Simulation summary

compound  space group  system  method  remark  result
CdSnO2  -  isolated sheet  LDA  doubtful  electron affinity 3.19 eV
AgCd  Pm-3m  -  r2SCAN  -  bulk modulus 88 GPa
cubic CsPbBr3  -  -  CHGNet 0.3.0 (machine-learned potential)  without LO-TO splitting  highest zone-center phonon 97 cm-1
K4AsI  I4/mmm  -  PBE  -  volume 45.7 Å³/atom
hexagonal Ti3Co3GeSi2  P-6, #174  uniaxial strain ∥ [1-100]: -2.4%  LDA  -  mean transverse strain 0.742 %
orthorhombic PtNi6CuAl8  Pmmm, #47  uniaxial strain ∥ [001]: -1.5%  LDA  -  density of states within about 0.4 eV of the Fermi level 0.340 states/eV per atom; energy relative to the unstrained cell 0.501 meV/atom; uniaxial stress, positive in tension -1.196 GPa
NaCoGe3O8  Pc  -  PBE+U  -  largest spin moment on one atom 3.050 μB
Ba3ReH7  P63/mmc  -  PET-OMat-S (machine-learned potential)  without LO-TO splitting  highest zone-center phonon 1673 cm-1
LiCu2SbI6  P4/m  -  HSE06  -  calculated smallest direct gap 0.426 eV
monoclinic GeSi5N8  Pm, #6  uniaxial ε_[010] = +3%, ε⊥ = 0  PBE  doubtful  energy relative to the unstrained cell 14.38 meV/atom
hexagonal HfWN2  P-6m2, #187  -  LDA  -  density of states within about 0.2 eV of the Fermi level 0.178 states/eV per atom; mean Fermi velocity 2.752 10⁵ m/s
1T-SnSe2  -  +2% (0001) biaxial strain  PET-OMat-S+D3(BJ) (machine-learned potential)  without LO-TO splitting  highest zone-center phonon 229 cm-1
RbOH  P21/m  +1.6% biaxial strain in the (001) plane, other dimensions held  PET-OMAD-S (machine-learned potential)  -  energy relative to the unstrained cell 1.447 meV/atom; mean in-plane stress, positive in tension 0.841 GPa
tetragonal AlIn  P4/mmm, #123  uniaxial ε_[001] = +4.5%, ε⊥ = 0  PBE  without LO-TO splitting  highest zone-center phonon 175 cm-1
monoclinic HfZr7N8  C2/m, #12  -0.75% (001) biaxial strain  MACE-MPA-0 (machine-learned potential)  -  volume 12.1 Å³/atom
rhombohedral HgRuP2  R3m, #160  at p = 6 GPa  r2SCAN  -  volume 19.6 Å³/atom
Ti5SnP6  C2/m  -  PBE  -  density 4.527 g/cm³; mean distance to the nearest neighbour 2.508 Å; lattice constant a 18.71 Å; lattice constant b 3.550 Å; lattice constant c 6.384 Å; β of the conventional cell 109.8 °
trigonal In3P2Sb  P3m1, #156  -  PET-OMat-S (machine-learned potential)  -  shear modulus (Hill average) 23.43 GPa; Young's modulus (Hill average) 60.09 GPa; elastic constant C11 74.96 GPa; elastic constant C12 30.03 GPa; elastic constant C13 28.18 GPa; elastic constant C33 92.31 GPa
tetragonal BaSrHf2O6  P4/mmm, #123  uniaxial strain ∥ [001]: -1%  r2SCAN  -  volume 14.0 Å³/atom
hexagonal Ni3AgCuIn  P-6m2, #187  at p = 2.5 GPa  PBEsol  -  volume 13.1 Å³/atom
tetragonal Hf3TiO8  I-42m, #121  uniaxial ε_[110] = +2.4%, ε⊥ = 0  r2SCAN  -  hole mass (harmonic mean over directions) 1.737 m_e; energy relative to the unstrained cell 5.166 meV/atom; uniaxial stress, positive in tension 6.924 GPa
half-Heusler ScPtSb  F-43m  -  rev-vdW-DF2  -  elastic constant C44 61.90 GPa; Poisson's ratio (Hill average) 0.301; longitudinal speed of sound in a polycrystal 4.512 km/s; transverse speed of sound in a polycrystal 2.405 km/s; elastic Debye temperature 288.1 K
monoclinic InGa2AlAs4  Pm, #6  uniaxial strain ∥ [010]: +2.4%  PBEsol  -  lattice constant a 5.690 Å; lattice constant b 4.177 Å; lattice constant c 8.175 Å; density 4.965 g/cm³; mean distance to the nearest neighbour 2.476 Å; shortest distance from As to its first shell of neighbours 2.444 Å
monoclinic W2Mo2Se7Te  Pm, #6  +0.75% (100) biaxial strain  GFN1-xTB (tight binding)  doubtful: it relaxed to a cell whose proportions differ from the given one's by over 8%  volume 19.4 Å³/atom